Crystal  Space group  Functional  Result
Co3RhSi8  Pm-3m  DFT (r2SCAN)  density 5.33 g/cm^3; energy relative to the most stable decomposition products 24 meV per atom; crystal binding energy relative to isolated atoms 5.17 eV/atom; electronic DOS g(E$_F$) 0.32 per eV per atom
tetragonal Ti$_2$AlCs$_2$BO$_8$  I$\bar{4}$2d, #122  DFT (r2SCAN)  density 3.57 g/cm^3; energy relative to the most stable decomposition products 34 meV per atom; crystal binding energy relative to isolated atoms 6.02 eV/atom
LiGaB2O5  Ima2  DFT (r2SCAN)  density 3.84 g/cm^3; energy relative to the most stable decomposition products 88 meV per atom; crystal binding energy relative to isolated atoms 5.81 eV/atom
CdGe8S  R3m  DFT (r2SCAN)  density 5.14 g/cm^3; energy relative to the most stable decomposition products 50 meV per atom; crystal binding energy relative to isolated atoms 3.61 eV/atom